As measured, Ga2O3 (β, C2/m) has a defect level below the conduction band of 10 meV (for Sn, donor, activation energy). HSE06 + a hydrogenic model with r²SCAN's band mass gives Sn on Ga's site in beta-Ga2O3 [C2/m] (on the 4i site with 6 O neighbours at a mean 2.00 Å) (remark: the host's gap may be too narrow; this method missed its lab check) a transition level above valence band (+1/0) of 4.19 eV and a transition level below conduction band (+1/0) of 0.03 eV. G0W0 from r²SCAN + r²SCAN relaxation energies predicts that interstitial phosphorus (P_i) in zinc blende GeSi [F-43m] (remark: a lower state may be missing; a charge may not be stable; not converged with the cell's size; not checked against measurements) has a transition level above valence band (+1/0) of 0.55 eV and a transition level above valence band (0/-1) of 0.72 eV. r²SCAN with HSE06 band edges + a hydrogenic model with r²SCAN's band mass gives interstitial potassium (K_i) in WO3 [P21/c] (remark: a lower state may be missing; the host's gap is unsure) a transition level above valence band (+1/0) of 3.09 eV and a transition level below conduction band (+1/0) of 0.01 eV. G0W0 from r²SCAN + r²SCAN relaxation energies predicts that interstitial cobalt (Co_i) in tetragonal ZrO2 (remark: a lower state may be missing; less sure for a partly filled d or f shell; an unsure finite-size correction; the host's gap may be too narrow; not converged with the cell's size; not checked against measurements) has a transition level above valence band (+6/+5) of 1.33 eV. DFT-HSE06 gives nitrogen-site carbon (C_N) in hexagonal InN (remark: an unsure finite-size correction; this method missed its lab check) a transition level above valence band (0/-1) of 0.51 eV and a transition level below conduction band (0/-1) of 0.16 eV. DFT-HSE06 gives the strontium–hydrogen complex (Sr_Hf–H_i) in baddeleyite-type HfO2 (total spin moment of 0 μB in the +1 charge state and 1 μB in the 0 charge state) (remark: one charge is never the lowest (negative U)) a transition level above valence band (+1/0) of 0.99 eV and a transition level below conduction band (+1/0) of 4.73 eV. dielectric-dependent range-separated hybrid r²SCAN gives C on Se's site in free-standing monolayer 1T-HfSe2 (remark: depends on the cell's size; such values missed their lab check) a transition level above valence band (+1/0) of 0.40 eV, a transition level below conduction band (+1/0) of 1.65 eV, a transition level relative to the vacuum level (+1/0) of -6.09 eV, a transition level above valence band (0/-2) of 0.81 eV, a transition level below conduction band (0/-2) of 1.25 eV and a transition level relative to the vacuum level (0/-2) of -5.69 eV. dielectric-dependent range-separated hybrid r²SCAN predicts that chromium ad-atom on a single freestanding sheet of 2H-phase MoSe2 (remark: such values missed their lab check) has a transition level above valence band (+1/0) of 1.33 eV, a transition level below conduction band (+1/0) of 1.10 eV and a transition level relative to the vacuum level (+1/0) of -4.65 eV. In the lab, Si (Fd-3m) shows a defect level above the valence band of 0.045 eV (for B, shallow acceptor) and a defect level above the valence band of 44.4 meV, or 0.0444 eV (for B, acceptor). HSE06 + a hydrogenic model with r²SCAN's band mass gives B on Si's site in diamond cubic Si [Fd-3m] (remark: not checked against measurements) a transition level above valence band (0/-1) of 0.05 eV and a transition level below conduction band (0/-1) of 1.09 eV. DFT-HSE06 predicts that interstitial lithium (Li_i) in cuprite (Cu2O) (remark: a lower state may be missing; spin-orbit coupling matters here, and is left out; a less sure level; may be too deep; the carriers may be the host's own; this method missed its lab check) has a transition level above valence band (+1/0) of 1.66 eV and a transition level below conduction band (+1/0) of 0.37 eV. r²SCAN+rVV10 with spin–orbit coupling predicts that a 4% biaxially stretched free-standing 2H-WSe2 monolayer containing one tungsten monovacancy (remark: such values missed their lab check) has a transition level above valence band (+1/0) of -0.30 eV, a transition level below conduction band (+1/0) of 1.26 eV, a transition level relative to the vacuum level (+1/0) of -5.56 eV, a transition level above valence band (0/-1) of 0.65 eV, a transition level below conduction band (0/-1) of 0.32 eV and a transition level relative to the vacuum level (0/-1) of -4.62 eV. dielectric-dependent range-separated hybrid r²SCAN gives Bi on Sn's site in free-standing monolayer 1T-SnS2 (remark: such values missed their lab check) a transition level above valence band (+1/0) of 1.09 eV, a transition level below conduction band (+1/0) of 2.49 eV, a transition level relative to the vacuum level (+1/0) of -6.93 eV, a transition level above valence band (0/-1) of 1.89 eV, a transition level below conduction band (0/-1) of 1.69 eV and a transition level relative to the vacuum level (0/-1) of -6.13 eV. r²SCAN+rVV10 gives Ni on Pd's site in free-standing monolayer PdS2 (pentagonal) (remark: such values missed their lab check) a transition level above valence band (0/-1) of 1.83 eV, a transition level below conduction band (0/-1) of -0.39 eV and a transition level relative to the vacuum level (0/-1) of -3.92 eV. DFT-HSE06 predicts that an oxygen–silicon divacancy (V_O–V_Si) in low quartz (SiO2) (total spin moment of 1 μB in the -1 charge state and 0 μB in the -2 charge state) (remark: it has rearranged away from the named sites) has a transition level above valence band (-1/-2) of 4.01 eV and a transition level below conduction band (-1/-2) of 3.81 eV. G0W0 from r²SCAN + r²SCAN relaxation energies predicts that aluminum-site antimony (Sb_Al) in CuAu-I GaAlAs2 (ordered alloy) (remark: not converged with the cell's size; not checked against measurements) has a transition level above valence band (+2/+1) of 0.94 eV and a transition level above valence band (+1/0) of 1.39 eV. r²SCAN+rVV10 gives F adatom on free-standing phosphorene (remark: such values missed their lab check) a transition level above valence band (+1/0) of 0.18 eV, a transition level below conduction band (+1/0) of 0.85 eV, a transition level relative to the vacuum level (+1/0) of -5.01 eV, a transition level above valence band (0/-1) of 0.95 eV, a transition level below conduction band (0/-1) of 0.08 eV and a transition level relative to the vacuum level (0/-1) of -4.25 eV. r²SCAN with HSE06 band edges predicts that oxygen-site boron (B_O) in hexagonal La2O3 [P-3m1] (Wyckoff 1a site, coordinated by 6 La and 6 O, mean neighbour distance 2.94 Å) (remark: r2SCAN misplaces the host's 4f levels; an unsure finite-size correction; the host's gap may be too narrow) has a transition level above valence band (+5/+1) of 3.41 eV and a transition level below conduction band (+5/+1) of 1.87 eV. rev-vdW-DF2 gives chromium atom replacing platinum in a free-standing 1T-PtSe2 monolayer (remark: such values missed their lab check) a transition level above valence band (0/-1) of 0.65 eV, a transition level below conduction band (0/-1) of 0.65 eV and a transition level relative to the vacuum level (0/-1) of -5.21 eV. HSE06 on r²SCAN geometries gives an interstitial Y solute atom in hydrogen-containing amorphous silicon nitride (SiN:H, 20% H) (averaged over the lowest-energy site in each cell) (remark: not checked against measurements; the glass is a bond-switching model; the guest binds to a flaw of the glass in some cells) a transition level above valence band (+1/0) of 4.03 eV. r²SCAN+rVV10 with spin–orbit coupling predicts that substitutional N at one S site next to a vacant S site in the same S plane of freestanding single-layer 2H-WS2 (remark: such values missed their lab check) has a transition level above valence band (+1/0) of -0.32 eV, a transition level below conduction band (+1/0) of 2.03 eV, a transition level relative to the vacuum level (+1/0) of -6.04 eV, a transition level above valence band (0/-1) of 0.59 eV, a transition level below conduction band (0/-1) of 1.12 eV and a transition level relative to the vacuum level (0/-1) of -5.13 eV. G0W0 from r²SCAN + r²SCAN+rVV10 relaxation energies predicts that Zr on Ga's site in zinc-blende GaSb [F-43m] (remark: an unsure finite-size correction; spin-orbit coupling matters here, and is left out; less sure for a partly filled d or f shell; not converged with the cell's size; not checked against measurements) has a transition level above valence band (+1/0) of 0.51 eV. G0W0 from r²SCAN + r²SCAN relaxation energies predicts that Ru on Y's site in YAG (Y3Al5O12) [Ia-3d] (remark: less sure for a partly filled d or f shell; a charge may not be stable; an unsure finite-size correction; the carriers may be the host's own; the host's gap may be too narrow; a doubtful quasiparticle; not converged with the cell's size; not checked against measurements) has a transition level above valence band (-2/-3) of 6.74 eV. DD-r²SCAN gives silicon-site bismuth (Bi_Si) in β-Si3N4 (total spin moment of 0 μB in the -1 charge state and 1 μB in the -2 charge state) (remark: it has rearranged away from the named sites) a transition level above valence band (-1/-2) of 5.41 eV and a transition level below conduction band (-1/-2) of 1.54 eV. dielectric-dependent range-separated hybrid r²SCAN predicts that phosphorus atom replacing sulfur in a free-standing 1T-PtS2 monolayer (remark: such values missed their lab check) has a transition level above valence band (+1/0) of 0.52 eV, a transition level below conduction band (+1/0) of 2.64 eV, a transition level relative to the vacuum level (+1/0) of -6.75 eV, a transition level above valence band (0/-1) of 1.76 eV, a transition level below conduction band (0/-1) of 1.40 eV and a transition level relative to the vacuum level (0/-1) of -5.50 eV.